Calculations on interstitial phosphorus in ordered GaAs0.75P0.25 (space group P-43m) (defect formation energy minimized over growth conditions) with r²SCAN with HSE06 band edges yield a formation energy with Fermi level at valence band top (charge +3) of 3.40 eV.